Computed values

InGaZnO4 (amorphous, quench rate = 3 K/ps), In atom (bonded to 6 O; 2.71 Å from the defect) at interstitial H (charge -1; as a hydroxyl; nearest metals Ga at 2.4 Å, Zn at 2.5 Å, Zn at 2.6 Å, In at 2.7 Å and In at 2.8 Å)
functional: DFT-r2SCAN
remark: not checked against measurements; a learned potential made the glass; metals trap two of the electrons, and in HSE06 such forms are almost never as stable as charge +1; includes a lasting rearrangement of the glass; without the cell's charged background, about 0.2 eV higher per unit of positive charge; with the core hole its sign may differ
In 1s BE shift (initial state only) vs. mean In BE of the defect-free film: -0.21 eV
initial-state In 1s core-level shift (CLS) from the same atom's binding energy in the pristine structure: -0.04 eV

alpha-quartz SiO2 (P3221, no. 154), fluorine interstitial defect, with the pure elements as reservoirs
functional: rev-vdW-DF2 with HSE06 band edges
remark: a lower state may be missing; not checked against measurements
formation energy (E_F = E_g/2): -1.08 eV
thermodynamically stable charge state at E_F = E_VBM + E_g/2: -1 e

MoO2Br2* → MoO2Br* + Br* on Mo(110) already carrying 6.2 × 10¹⁴ O adatoms/cm², 1.12 nm² cell
functional: harmonic transition-state theory on RPBE//rev-vdW-DF2
remark: the layer rearranges into a higher form than its reference, and a lower one may exist; it may split as it lands; may be too fast, as any rise to the separated fragments isn't counted
decadic logarithm of the forward rate coefficient in s⁻¹ at 200 °C: 8.6
decadic logarithm of the forward rate coefficient in s⁻¹ at 300 °C: 9.3
decadic logarithm of the forward rate coefficient in s⁻¹ at 400 °C: 9.7

diffusion of the interstitial N along the Σ5 (310)[001] symmetric tilt grain boundary in L12 Al3Sc
functional: DFT-r2SCAN
remark: not checked against measurements
barrier height for diffusive migration along [001]: 1.15 eV
barrier height for diffusive migration along [1-30]: 1.82 eV
minimum migration barrier over directions, relative to the bulk value: 0.09 eV
migration barrier in the easiest direction minus the bulk's, plus the segregation energy: -1.09 eV

amorphous HfO2 with 6.7 OH/nm², reaction O-H* + HfCp(NMe2)3 → O-Hf(C5H5)(NMe2)2* + HNMe2 (HfCp(NMe2)3 = (cyclopentadienyl)tris(dimethylamido)hafnium) at a full inhibitor layer of acetic acid (bound by AcOH + OH* → C2H3O2* + H2O; 6.7 per nm²), less one molecule per cell,, 1.19 nm² cell
functional: optB88-vdW//r²SCAN+rVV10
remark: not checked against measurements; a surface atom is drawn up, over an unknown barrier; one patch of a glass that a learned potential made; other bonds change too; the separated products may be too high
energy of the separated products relative to the separated reactants: -0.39 eV

Ru(0001), with a quarter layer of O in hcp hollows (2×2), C atom (in C2H5; bonded to 2 H and C, and to Ru of the surface) of reacted GaEt3 (split into C4H10Ga (on Ru) and C2H5 (on Ru)), coverage 0.99 per nm²
functional: r²SCAN ΔSCF on r²SCAN+rVV10 geometries
remark: its lab check passed, but had no case like this; other products may be lower
C 1s core-level binding energy (CLBE, Fermi-level reference, aligned to one measured peak): 282.71 eV

Al(CH3)BrCl adsorbate on Al3Ti(110), Al-terminated
functional: rev-vdW-DF2
vibrational zero-point energy change accompanying adsorption: 0 eV
sum of net atomic Bader charges over the adsorbate: -1.06 e
ΔΦ_ads at an area of 1.4 nm² per adsorbate: 0.35 eV
highest adsorbate normal-mode frequency (harmonic approximation): 3003 cm⁻¹

Si-terminated fluorite CoSi2(111) / 4 atomic planes of bcc W(110) / Si-terminated fluorite CoSi2(111) junction, listed from the bottom up, matched at 8:15:8 surface cells, strained by up to 3.4%, each crystal's close-packed rows turned from the last one's by 5° then 5°, the two leads aligned
functional: LAK + Landauer transport
remark: the same calculation in r2SCAN missed its lab check on sharp joins of pure metals; an idealized interface
resistance–area product (RA): 3.41 fΩ m²
electron reflection coefficient R (mean): 73.2 %
Landauer conductance per unit area: 0.2148 ×10¹⁵ S/m²

PH* → H* + P* on Ir(111)
functional: r²SCAN+rVV10//rev-vdW-DF2
remark: not checked against measurements
energy change of the surface reaction, each species adsorbed on its own: -0.56 eV

Ge (Fd-3m, no. 227), under a constant hydrostatic pressure of 4 GPa, in tension along [111], other stresses relaxed, stress and strain counted from the hydrostatic state
functional: DFT-r2SCAN
volume change at 1% tensile strain: 0.6 %
volume change at 2.5% tensile strain: 1.6 %
volume change at 5% tensile strain: 3.4 %
volume change at 7.5% tensile strain: 5.3 %
volume change at 10% tensile strain: 7.2 %
volume change at 12.5% tensile strain: 9.1 %

electron-impact polar dissociation of MnS gas to S⁻ + Mn⁺
functional: r²SCAN-D4//ωB97X-D3(BJ)
remark: not checked against measurements
thermodynamic threshold energy at 0 K: 8.60 eV

gaseous NbO(OH)2, name: dihydroxooxoniobium
functional: ωB97M-V//ωB97X-D3(BJ)
niobium 4d content of the orbital containing the added electron in the relaxed negative ion: 55 %
niobium 5s content of the orbital containing the added electron in the relaxed negative ion: 40 %
excess-electron orbital RMS radius (optimised anion): 1.9 angstrom

gaseous Al(allyl)2, name: bis(allyl)aluminium
functional: CCSD(T)//ωB97X-D3(BJ)
remark: not checked against measurements
IE_v: 6.70 eV
adiabatic ionisation energy: 5.86 eV
VEA: 0.96 eV
electron affinity (adiabatic): 1.35 eV
E(neutral) − E(anion) at the anion's equilibrium geometry: 1.61 eV

C dangling bond (three Si back bonds) near the interface of SiO2 with the polar faces of 4H-SiC, 0.8 Å into the 4H-SiC from interface 2, the C face, (000-1), of 4H-SiC against SiO2, total charge 0, reaction: C• + HF → C-F + H
functional: RPBE + transition-state theory with a kT/h prefactor
remark: one path at one site in one model; not checked against measurements
log10 of the ZPE-corrected forward rate constant in s⁻¹ at 125 °C: -26.4
log10 of the ZPE-corrected forward rate constant in s⁻¹ at 400 °C: -10.1
log10 of the backward rate constant in s⁻¹, including ZPE correction, at 125 °C: 4.7
log10 of the backward rate constant in s⁻¹, including ZPE correction, at 400 °C: 8.3

OH-passivated 4H-SiC(0001) (one Si–OH bond per topmost Si), Mo(CO)6 adsorbed, 0.98 nm² cell
functional: HSE06-D3(BJ)//r²SCAN+rVV10
remark: not checked against measurements; on the hexagonally stacked one of this polytype's two terraces
E_ads of the molecule (negative = bound): -0.45 eV

amorphous oxide of In and Zn in the atomic ratio 2:1, O atom (bonded to 4 In; 3.50 Å from the defect) at an O vacancy (charge +2; the missing O was bonded to 4 In; nearest metals In at 2.0 Å, In at 2.1 Å, In at 2.3 Å, In at 2.6 Å and In at 3.4 Å)
functional: DFT-r2SCAN
remark: not checked against measurements; a learned potential made the glass; without the cell's charged background, about 0.2 eV higher per unit of positive charge; with the core hole its sign may differ
O 1s BE shift (initial state only) vs. mean O BE of the defect-free film: 0.65 eV
initial-state O 1s core-level shift (CLS) from the same atom's binding energy in the pristine structure: 0.19 eV

a free-standing (110) film of 6 cation layers cut from tetragonal (P42/nmc) Hf0.5Zr0.5O2, indexed on a 3.6 × 3.6 × 5.2 Å cell, Hf and Zr in alternate planes, with 1 × (O replaced by 2 Cl) on each face per 26 Å² cell
functional: r²SCAN+rVV10
remark: not checked against measurements; the film left that phase as it relaxed, and what it became depends on the search
excess normal force per unit width per face along the 5.06 Å cell edge (positive in tension): -4.69 N/m
surface excess stress per side of the slab, at right angles to the 5.06 Å cell axis (negative if compressive): -5.32 N/m
absolute off-diagonal in-plane component of the excess stress tensor per face, with one axis along the 5.06 Å cell edge: 0.01 N/m

clean InP(110) surface after uptake of 2.7 Cl atoms/nm², reaction Cl(g) → Cl(surface), 1.47 nm² cell
functional: r²SCAN+rVV10
remark: this method missed its lab check on metals; a rebuilt layer, which a real surface needn't reach
mean reaction energy between zero coverage and this coverage: -3.19 eV

gas-phase dissociation Sb(NMe2)3⁻ → Sb(NMe2)2 + NMe2⁻
functional: ωB97M-V//ωB97X-D3(BJ)
remark: not checked against measurements; the ion is at best metastable
fragmentation energy at 0 K: 1.57 eV

Cu (Fm-3m, no. 225), tungsten on a lattice site
functional: PBEsol + defect scattering theory
dilute-limit defect resistivity per at.%: 17.7 μΩ cm per at.%

tetragonal Hf0.5Zr0.5O2 in P42/nmc with Al at 3.12% and Sc at 3.12% of the cation sites and O vacancies at 1.56% of the O sites for charge neutrality, stress-free, one quasi-random Hf15Zr15AlScO63 cell
functional: DFT-HSE06
remark: not checked against measurements; the tetragonal cell is distorted, and is tetragonal only on average
theoretical electronic band gap (counting any defect levels): 5.74 eV

amorphous In-Ga-Zn-O (In:Ga:Zn = 1:3:2), O atom (bonded to 1 In, 1 Ga and 1 Zn at 1.83 to 2.06 Å), defect-free, quenched sample 3
functional: HSE06 on r²SCAN geometries
remark: such values missed their lab check; a learned potential made the glass
¹⁷O C_Q: 4.93 MHz

orthorhombic (Pca2_1) Hf0.5Zr0.5O2(001) ferroelectric capacitor with Ti-terminated TiN(111) electrodes at zero bias, 8 cation planes thick, ordered alloy, rock-salt TiN strained to fit the film, abrupt single-domain model, polarization counted from cubic fluorite, with 1/6 O added for each outermost cation at its top interface
functional: RPBE on r²SCAN+rVV10 geometries
remark: not checked against measurements
[E(P↑) − E(P↓)]/A: -0.07 J/m^2

fcc Cu(111) / Al2Mo-terminated R-3c Al5Mo(0001) junction, listed from the bottom up, matched at 4:1 surface cells, strained by up to 1.6%, each crystal's close-packed rows turned from the last one's by 28°
functional: r²SCAN + Landauer transport
remark: this method missed its lab check on sharp joins of pure metals; an idealized interface; may not be converged
resistance–area product (RA): 7.54 fΩ m²
mean electron reflectance for upward incidence from the lower Cu: 90.3 %
⟨R⟩ from the top Al5Mo side: 71.7 %
Landauer conductance per unit area: 0.1074 ×10¹⁵ S/m²

pristine (100) surface of TiN, reaction InMe3 → C3H8In* + H* (by C-H scission, on the surface's metal atoms; InMe3 = trimethylindium), 1.16 nm² cell
functional: r²SCAN+rVV10
net Bader charge of the reacting C atom at the TS: -0.70 e
net Bader charge of the reacting H atom at the TS: -0.25 e

*CH2CHOH → *CH2COH + *H over Rh(111)
functional: rev-vdW-DF2
remark: this method missed its lab check
reaction barrier measured from the adsorbed reactant: 0.42 eV
transition-state energy referenced to the vapour-phase reactant: -0.91 eV

AlN(0001) with a mixed 3:1 NH2:NH3 termination, one group on every top Al atom, dicarbonyl(methylcyclopentadienyl)(nitrosyl)molybdenum adsorbed, 1.00 nm² cell
functional: rev-vdW-DF2//r²SCAN+rVV10
remark: not checked against measurements; the polar slab has an unscreened field
E_ads of the molecule (negative = bound): -0.59 eV

Y-substituted polar orthorhombic Hf0.5Zr0.5O2 with Y on 6.25% of cation sites and 1.56% of the O sites vacant to compensate it, stress-free, one quasi-random Hf15Zr15Y2O63 cell
functional: DFT-HSE06
remark: not checked against measurements
mean high-frequency relative permittivity: 4.48

Si, vacancy–fluorine defect pair (V_Si–F_i), charge 0, spin 1/2, about Cs symmetry, nucleus: Si with 3 Si at 2.35 to 2.48 Å, 3.84 Å from the atom with the most spin, mean of 2 alike
functional: r²SCAN on HSE06 geometries
∫(ρ↑ − ρ↓) dV over the atom's Voronoi cell: 0.019 electrons

amorphous Al2O3 with 7.2 OH per nm², reaction O-H* + MoO2Cl2 → O-MoO2Cl* + HCl at a full inhibitor layer of pivalic acid (bound by tBuCOOH + OH* → C5H9O2* + H2O; 3.6 per nm²), less one molecule per cell,, 1.11 nm² cell
functional: HSE06-D3(BJ)//r²SCAN+rVV10
remark: not checked against measurements; from a constrained structure, not a true saddle; one patch of a glass that a learned potential made; the slab has a lower form; the true top may be higher
transition-state energy relative to the separated reactants: -0.19 eV
activation barrier from the adsorbed state: 1.00 eV

the gas-phase dissociation SnMe3(NHMe) → SnMe3 + NHMe
functional: ωB97M-V//ωB97X-D3(BJ)
remark: not checked against measurements
bond strength (BDE, 0 K): 2.96 eV

amorphous oxide of In and Ga in the atomic ratio 3:1, In atom (bonded to 6 O; 2.89 Å from the defect) at interstitial H (charge +1; as a hydroxyl; nearest metals In at 2.5 Å, In at 2.6 Å, In at 2.8 Å, In at 2.9 Å and In at 2.9 Å)
functional: LAK on r²SCAN geometries
remark: such values missed their lab check, which had only other elements; a learned potential made the glass; the sign means little, as η is near 1
¹¹⁵In quadrupolar coupling constant C_Q: -187 MHz